DFT results

According to r2SCAN+rVV10, K$_6$Tl$_3$Cl$_{14}$ [No. 143] has a largest spin moment within a sphere of 0.21 μB.
At the DFT-r2SCAN level, VCr$_3$Rh$_4$ [No. 139] shows a largest spin moment within a sphere of 2.97 μB.
According to r2SCAN+rVV10, TlAgScBr6 [C2] has a largest spin moment within a sphere of 0.26 μB.
At the r2SCAN+rVV10 level, EuBi2 [I41/amd] shows a largest spin moment within a sphere of 6.86 μB and a best other order less best altermagnet of -2.7 meV per magnetic atom.
According to DFT-r2SCAN, Sc2Fe3Al [R-3m] has a largest spin moment within a sphere of 2.43 μB.
According to DFT-r2SCAN, Sc$_6$Si$_2$Bi [No. 71] has a largest spin moment within a sphere of 0.43 μB and a best other order less best altermagnet of -32 meV per magnetic atom.
At the r2SCAN+U level, Sr$_2$ZrWO$_6$ [No. 2] shows a largest spin moment within a sphere of 0.89 μB.
At the r2SCAN+U level, Cu$_3$Ti$_2$Ta$_2$O$_{12}$ [No. 12] shows a largest spin moment within a sphere of 0.70 μB.
At the r2SCAN+U level, CrSn(SO$_4$)$_2$ [No. 12] shows a largest spin moment within a sphere of 3.23 μB.
At the DFT-r2SCAN level, MnFeIrSi [No. 216] shows a largest spin moment within a sphere of 3.34 μB.
At the r2SCAN+U level, CrSO$_4$·3H$_2$O [No. 9] shows a largest spin moment within a sphere of 3.15 μB and a best other order less best altermagnet of -1.4 meV per magnetic atom.
At the DFT-r2SCAN level, LaCeSbO$_2$ [No. 107] shows a largest spin moment within a sphere of 0.63 μB.